Task: estimate the RPBE//rev-vdW-DF2 result for bond scission in CH$_{2}$CHCHC* yielding CHCHCHC* + H* on Si-terminated HfSi(210) (axes chosen so that b < c < a) (remark: not checked against measurements).
Answer: reaction energy for separately adsorbed reactants and products 0.20 eV

Q: What does ωB97M-V/SMD//B3LYP-D4 give for aqueous-phase Si–Cl scission of SiH$_{3}$-Cl by HF (with 3 extra explicit water molecules and 1 M etchant, via an associative route) (remark: this method missed its lab check; no saddle was found, so a constrained structure stands in for it)?
A: The electronic energy ΔE of the second TS (rupture of the Si–Cl bond) measured from the separated reactants is -30.9 kJ/mol.

Task: estimate the RPBE//rev-vdW-DF2 result for the bond-breaking step that turns adsorbed SiFN(CH$_{3}$)$_{2}$ into adsorbed SiN(CH$_{3}$)$_{2}$ plus fluorine adatom on Co/Si-terminated CoSi$_{2}$(110) (remark: not checked against measurements; the surface itself rearranges).
Answer: reaction energy for separately adsorbed reactants and products -0.62 eV

Task: estimate the rev-vdW-DF2 result for SiH3SiHSiH3 adsorbed on Si-terminated IrSi(011) (axes b < a < c) precovered with 5.1 F per nm² (1.57 nm² cell) (remark: this method missed its lab check on clean surfaces; a bond is so stretched that an adsorbate may be little more than its pieces; an adsorbed state may be short-lived; an adsorbate has partly split).
Answer: weakening of adsorption relative to the clean surface (positive if weaker) 0.06 eV

Task: estimate the ωB97X-D3(BJ) result for the gas-phase protonolysis MoO$_{2}$Cl$_{2}$ + CH$_{3}$C(O)OH → MoO$_{2}$(CH$_{3}$C(O)O)Cl + HCl.
Answer: 298 K reaction entropy at 1 bar -27.1 J/(mol K) and zero-point energy correction to the reaction enthalpy -12.0 kJ/mol

Task: estimate the r²SCAN result for AlAs (F-43m) with Si on 6.25% of the As sites (1.4×10²¹ cm⁻³) (periodic array of neutral dopants, at the undoped r2SCAN lattice, no spin-orbit coupling) (remark: the same calculation in HSE06 missed its lab check).
Answer: calculated hole-induced band gap change in the pristine host (jellium model, equal carrier density) 0.049 eV, hole effective mass from the plasma frequency (undoped host in jellium, same p) 0.583 m_e and unscreened plasma energy of the pristine host with as many holes and a uniform compensating background charge 1.80 eV

Task: estimate the optB88-vdW//rev-vdW-DF2 result for the reaction HCOOH* → HCO* + OH* on Mo(110) precovered with 1.1 PhMe per nm² (lateral cell area: 1.75 nm²) (remark: the same calculation in rev-vdW-DF2 missed its lab check on clean surfaces' barriers; the clean surface's cell may differ in width).
Answer: difference in gas-referenced transition-state energy between the covered and clean surfaces (covered − clean) 0.09 eV

Q: What does PBEsol ΔSCF on r2SCAN+rVV10 geometries give for an O atom (bonded to C, and to 2 La of the surface) of intact adsorbed acetic acid on hexagonal La$_{2}$O$_{3}$ with a bare (0001) surface (adsorbate coverage of 0.83 per nm²) (remark: not checked against measurements; at best metastable, as a reacted form is lower; a little less sure, as it converged slowly)?
A: The O 1s XPS chemical shift referenced to the O atom bonded to C in the free AcOH molecule is -3.23 eV.

Task: estimate the r2SCAN on HSE06 geometries result for a substitutional germanium impurity at the aluminum site neighboring a substitutional germanium impurity at the aluminum site in wurtzite AlN (space group P6$_{3}$mc, no. 186) (charge +1, spin 1/2, about Cs symmetry, nucleus: N with 2 Ge at 1.82 to 2.20 Å and 2 Al at 1.87 Å, 2.2 Å from the atom with the most spin) (remark: this charge is never the stable one; in a test radical the isotropic part was over 25% off the all-electron value).
Answer: isotropic ¹⁴N hfcc 120 MHz and axial part b of the ¹⁴N hyperfine interaction (A∥ = a$_{iso}$ + 2b) 9.82 MHz

Q: What does r²SCAN give for a regular As-As bond with added H and OH near the interface of Al2O3 on As-terminated In0.5Ga0.5As(001) (1.2 Å deep in In$_{0.5}$Ga$_{0.5}$As, interface 1, top As-terminated In$_{0.5}$Ga$_{0.5}$As(001)/Al$_{2}$O$_{3}$ interface) (remark: one site in one model; a lower structure may be missing; includes a wider rearrangement of the stack; not checked against measurements)?
A: The binding energy (positive if bound) relative to a free H atom and a free OH radical (charge 0 before and after) is 6.59 eV, the binding energy (positive if bound) relative to a free H atom and a free OH radical (Fermi level at the VBM of In0.5Ga0.5As) is 6.59 eV, the binding energy (positive if bound) relative to a free H atom and a free OH radical (Fermi level at mid-gap of In0.5Ga0.5As) is 6.59 eV and the binding energy (positive if bound) relative to a free H atom and a free OH radical (Fermi level at the CBM of In0.5Ga0.5As) is 6.59 eV.

Task: estimate the HSE06 on r2SCAN geometries result for an O atom (bonded to 2 In and 2 Zn; 3.72 Å from the defect) at interstitial H (charge -1; as H on metal; nearest metals Zn at 1.6 Å, Zn at 1.7 Å, Zn at 2.0 Å, Zn at 2.6 Å and Zn at 3.4 Å) in In-Zn-O in the amorphous phase (In:Zn at. ratio 1:3) (remark: such values missed their lab check; a learned potential made the glass; usually not the lowest form at this charge; the sign means little, as η is near 1).
Answer: ¹⁷O quadrupolar coupling constant C_Q -2.74 MHz

Q: What does HSE06-D3(BJ)//r2SCAN+rVV10 with a ωB97M-V cluster correction give for the etch step Cl(g) → Cl (on its neighbour Si), with the surface's Ge-Si parted (the first reaction of Cl• near the Ge-Si dimer bond of (*Si)2(*SiCl)GeCl) on Si$_{0.5}$Ge$_{0.5}$(100)-(2×1) surface, each dimer atom capped by one Cl (near the site: one Si atom starts bonded to Cl at 2.04, Ge at 2.38, Ge at 2.39, Ge at 2.46 Å, 1.22 nm² cell) (remark: not checked against measurements; one random arrangement of the alloy; without the halogen atom's spin-orbit coupling)?
A: The adsorption energy of the reactant in the initial state, negative when bound is -0.19 eV.